DFT results

r²SCAN+rVV10 predicts that the (100) surface of CaBiCuSe3 (P21/m) (ending in Cu over Se) has an onset of empty surface states below the bulk CB edge of 0.11 eV and a directionally averaged tensile surface stress of 0.9 N/m.

r²SCAN+U gives the (10-1) surface of Nd2CoMnO6 (P21/c) (ending in O over O, O and Nd2CoMn) (remark: 4f levels left out) an onset of empty surface states below the bulk CB edge of 0.62 eV and a directionally averaged tensile surface stress of 1.2 N/m.

r²SCAN gives a (001)-oriented surface of Cu2CdSiTe2S2 (C2, no. 5) (half a layer of Cd termination above Te) an onset of empty surface states below the bulk CB edge of 0.15 eV and a directionally averaged tensile surface stress of 1.2 N/m.

r²SCAN+rVV10 gives a (102)-oriented surface of SbAsS3 (Pnma, no. 62) (half a layer of S termination above Sb) an onset of empty surface states below the bulk CB edge of 0.35 eV and a directionally averaged tensile surface stress of 0.2 N/m.

r²SCAN+U predicts that the (010) surface of Sr2VO(AsO4)2 (Cc) (ending in 2 O over Sr and As) has an onset of empty surface states below the bulk CB edge of 0.21 eV and a directionally averaged tensile surface stress of 0.8 N/m.

r²SCAN gives a (001)-oriented surface of orthorhombic Zr3N4 (N termination above N, Zr and Zr) an onset of empty surface states below the bulk CB edge of 0.39 eV and a directionally averaged tensile surface stress of -0.9 N/m.

r²SCAN gives a (100)-oriented surface of Ca2Cu3O5 (Cmmm, no. 65) (Ca2Cu3O5 termination above Ca2Cu3O5) an onset of empty surface states below the bulk CB edge of 0.21 eV and a directionally averaged tensile surface stress of 2.6 N/m.

r²SCAN+U gives a (111)-oriented surface of cubic double perovskite Sr2CrNbO6 (half a layer of Cr termination above SrO3) an onset of empty surface states below the bulk CB edge of 0.39 eV and a directionally averaged tensile surface stress of -1.5 N/m.

r²SCAN predicts that a (010)-oriented surface of Ba2Sc2O5 (Pbam, no. 55) (O termination above BaSc) has an onset of empty surface states below the bulk CB edge of 0.30 eV and a directionally averaged tensile surface stress of -0.6 N/m.

r²SCAN+U gives a (041)-oriented surface of Ba4FeTaO8 (Cmmm, no. 65) (BaO termination above half a layer of Fe and 2 O) an onset of empty surface states below the bulk CB edge of 1.07 eV and a directionally averaged tensile surface stress of 0.3 N/m.

r²SCAN gives a (111)-oriented surface of Ba4YSbO8 (Cmmm, no. 65) (O termination above 2 Ba) an onset of empty surface states below the bulk CB edge of 0.64 eV and a directionally averaged tensile surface stress of 0.6 N/m.

r²SCAN predicts that the (101) surface of chalcopyrite ZnSiP2 (I-42d) (ending in half a plane of P over Zn) has an onset of empty surface states below the bulk CB edge of 0.32 eV and a directionally averaged tensile surface stress of 2.8 N/m.